Y4ScAs5 (I4/m), calcium incorporated on the scandium sublattice, 1/4 substitution; PET-OMAD-S (machine-learned potential); substitution energy 0.57 eV
BaTiAs2O8 (C2/m), germanium incorporated on the arsenic sublattice, 1/8 substitution; HSE06 hybrid DFT (remark: doubtful: two programs disagree under PBEsol); substitution energy 1.34 eV
Rb3AuBr2 (I4/mmm), barium incorporated on the rubidium sublattice (next to 4 Au and 2 Br), 1/15 substitution; r2SCAN+D3(BJ) (remark: doubtful); substitution energy -0.56 eV
Mg3HfTi2N6 (C2/m), silicon incorporated on the nitrogen sublattice (site 2 of 2), 1/18 substitution; HSE06 hybrid DFT (remark: doubtful: it includes the strain energy of another functional's geometry); substitution energy 7.68 eV
KBO2 (R-3c), germanium incorporated on the boron sublattice, 1/12 substitution; DFT (PBEsol); substitution energy 4.27 eV
In4AlP4As (Imm2), Cd substituting for In (site 3 of 4), 1 in 12; SevenNet-l3i5 (machine-learned potential); substitution energy 0.33 eV
ScAlO3 perovskite, titanium incorporated on the scandium sublattice, 1/8 substitution; HSE06 hybrid DFT (remark: doubtful: it includes the strain energy of another functional's geometry); substitution energy 1.98 eV
Ta4W5Mo (P4/mmm), Ti substituting for Ta (site 1 of 2), 1 in 16; r2SCAN+SOC (remark: doubtful: it includes the strain energy of another functional's geometry); substitution energy 0.48 eV
ordered In0.25Ga0.75As0.125Sb0.875 (P1), tin incorporated on the indium sublattice (site 2 of 2), 1/6 substitution; r2SCAN+D3(BJ)-ATM+SOC (remark: doubtful: it includes the strain energy of another functional's geometry); substitution energy 0.85 eV
NbPtSi (Pnma), hafnium incorporated on the niobium sublattice, 1/8 substitution; WC (remark: doubtful: it includes the strain energy of another functional's geometry); substitution energy -0.96 eV
HfRh3Ge2 (P63/mmc), Nb substituting for Hf, 1 in 6; DFT (PBEsol); substitution energy 1.38 eV
YSc4AlN6 (Pm), lead incorporated on the scandium sublattice (site 4 of 4), 1/16 substitution; optB88-vdW (remark: doubtful: it includes the strain energy of another functional's geometry); substitution energy 7.40 eV
Mn5Si3-type Y5Si3, niobium incorporated on the silicon sublattice, 1/12 substitution; r2SCAN+SOC (remark: doubtful: it includes the strain energy of another functional's geometry); substitution energy 3.77 eV
ZrSn3Se8 (P-1), I substituting for Se (site 1 of 4), 1 in 16; rVV10; substitution energy -0.74 eV
Pt5GaP (P4/mmm), lead incorporated on the gallium sublattice, 1/4 substitution; DFT (PBEsol); substitution energy 1.84 eV
BaCrS2 (P4/nmm), iron incorporated on the chromium sublattice, 1/8 substitution; vdW-DF-C09 (remark: doubtful: it includes the strain energy of another functional's geometry); substitution energy 0.52 eV